Computed values

Calculations on the gas-phase reaction ZnMeI → ZnMe + I with ωB97M-V//PBE0-D3(BJ) yield a reaction enthalpy for bond cleavage at 298 K of 327.3 kJ/mol, a reaction Gibbs energy, ΔrG, at T = 298 K and p = 1 bar of 290 kJ/mol, a reaction Gibbs energy, ΔrG, at T = 500 K and p = 1 bar of 263 kJ/mol and a reaction Gibbs energy, ΔrG, at T = 700 K and p = 1 bar of 237 kJ/mol.
With ωB97M(2)//PBE0-D3(BJ), we obtain for the gas-phase reaction Ru(iPr-amd)2(CO)2 → Ru(iPr-amd)(CO)2 + iPr-amd (iPr-amd: N,N'-diisopropylacetamidinato) (remark: not checked against measurements) a reaction enthalpy for bond cleavage at 298 K of 350.2 kJ/mol.
Calculations on the gas-phase reaction Ru(allyl)2(cod) → Ru(allyl)(cod) + allyl (cod: 1,5-cyclooctadiene) with r2SCAN-D4//PBE0-D3(BJ) (remark: not checked against measurements) yield a reaction enthalpy for bond cleavage at 298 K of 221.3 kJ/mol.
Calculations on the gas-phase reaction SnMe3Et → SnMe3 + Et with CCSD(T)//PBE0-D3(BJ) yield a reaction enthalpy for bond cleavage at 298 K of 278.3 kJ/mol.
With ωB97M-V//PBE0-D3(BJ), we obtain for the gas-phase reaction TiCl3I → TiCl2I + Cl (remark: unsure, as CCSD(T) disagrees) a reaction enthalpy for bond cleavage at 298 K of 350.7 kJ/mol, a reaction Gibbs energy, ΔrG, at T = 298 K and p = 1 bar of 307 kJ/mol, a reaction Gibbs energy, ΔrG, at T = 500 K and p = 1 bar of 278 kJ/mol and a reaction Gibbs energy, ΔrG, at T = 700 K and p = 1 bar of 249 kJ/mol.
Calculations on the gas-phase reaction GeCl2(NMe2)2 → GeCl2(NMe2) + NMe2 with ωB97M(2)//PBE0-D3(BJ) (remark: not checked against measurements) yield a reaction enthalpy for bond cleavage at 298 K of 308.5 kJ/mol.
Calculations on the gas-phase reaction AlCl2(OPh) → AlCl2 + OPh with CCSD(T)//PBE0-D3(BJ) (remark: not checked against measurements) yield a reaction enthalpy for bond cleavage at 298 K of 404.5 kJ/mol.
With PBE0-D3(BJ), we obtain for the gas-phase reaction Co(dmamp)2 → Co(dmamp) + dmamp (dmamp: 1-dimethylamino-2-methyl-2-propoxo) (remark: not checked against measurements) a reaction enthalpy for bond cleavage at 298 K of 446.5 kJ/mol and a molar reaction entropy Δ_rS_m at 298 K and 1 bar of 251 J/(mol K).
With ωB97M(2)//PBE0-D3(BJ), we obtain for the gas-phase reaction Si(NMe2)3(NSi2H6) → Si(NMe2)3 + NSi2H6 (NSi2H6: disilylamido) (remark: not checked against measurements) a reaction enthalpy for bond cleavage at 298 K of 510.2 kJ/mol.
With ωB97M(2)//PBE0-D3(BJ), we obtain for the gas-phase reaction SbH2(SMe) → SbH2 + SMe (remark: not checked against measurements) a reaction enthalpy for bond cleavage at 298 K of 234.9 kJ/mol.
With ωB97M(2)//PBE0-D3(BJ), we obtain for the gas-phase reaction SiCl2(NCMe) → SiCl2 + MeCN (NCMe: acetonitrile) (remark: not checked against measurements) a reaction enthalpy for bond cleavage at 298 K of 37.6 kJ/mol.
With r2SCAN-D4//PBE0-D3(BJ), we obtain for the gas-phase reaction Ir(C5Me5)(C2H4)2 → Ir(C2H4)2 + C5Me5 (remark: not checked against measurements) a reaction enthalpy for bond cleavage at 298 K of 330.5 kJ/mol.
With PBE0-D3(BJ), we obtain for the gas-phase reaction Ti(NMe2)3(OiPr) → Ti(NMe2)2(OiPr) + NMe2 (remark: not checked against measurements) a reaction enthalpy for bond cleavage at 298 K of 308.3 kJ/mol and a molar reaction entropy Δ_rS_m at 298 K and 1 bar of 201 J/(mol K).
With CCSD(T)//PBE0-D3(BJ), we obtain for the gas-phase reaction AlHBr2 → AlHBr + Br (remark: not checked against measurements) a reaction enthalpy for bond cleavage at 298 K of 421.6 kJ/mol.
Calculations on the gas-phase reaction Ru(CO)3(tBu-dad) → Ru(CO)2(tBu-dad) + CO (tBu-dad: 1,4-di-tert-butyl-1,4-diazabutadiene) with r2SCAN-D4//PBE0-D3(BJ) (remark: this method missed its lab check; the functionals disagree widely; the program warned about an electronic state; a ground state's spin is unsure) yield a reaction enthalpy for bond cleavage at 298 K of 179.0 kJ/mol.
Calculations on the gas-phase reaction Pd(PF3)2 → Pd(PF3) + PF3 with r2SCAN-D4//PBE0-D3(BJ) (remark: not checked against measurements) yield a reaction enthalpy for bond cleavage at 298 K of 139.7 kJ/mol.